Calculated properties

Mg2CdO3 (P-3m1, No. 164), (10-10)-oriented surface, 10.8 Å slab by GGA-PBEsol => theoretical band gap E_g 0.0 eV
Cd2SSe (P4/mmm, No. 123), arsenic on the sulfur site, 25% As doping by GGA-PBEsol => unit-cell edge length a 3.929 Å, cell length c 5.532 Å, average distance from the dopant site to its 6 nearest neighbors 2.793 Å, change in average atomic volume 1.267 %
In4Ga4P2SbAs5 (Fmm2, No. 42) by GGA-PBE => formation energy per atom -0.2 eV/atom
RhPt (R-3m, No. 166) by GGA-PBE => density of states within about 0.2 eV of the Fermi energy 1.626 states/eV per atom, average Fermi velocity 4.395 10⁵ m/s
SrLaCuO4 (I4mm), neutral O vacancy (next to 1 Cu and 1 La), 35-atom cell by GGA-PBEsol => average displacement of first-nearest-neighbor atoms away from the defect site 0.074 Å, largest displacement magnitude among host-lattice atoms 0.176 Å
W2Mo2S7Se (Pm), neutral S-on-Mo antisite (next to 6 S), 24-atom cell, from the pure elements by MACE-MPA-0+D3(BJ) (machine-learned potential) => ΔE_f 5.0 eV
InGa2B2P5 (I-4m2, No. 119), (1 0 0)-oriented surface, 7.2 Å slab by GGA-PBEsol => average nearest-neighbour interatomic distance 2.136 Å, separation of the film's two opposite outermost atomic planes 6.353 Å, shortest nearest-neighbor distance 1.916 Å
AlB3N4, ultrathin sheet by rSCAN => electron affinity χ 1.3 eV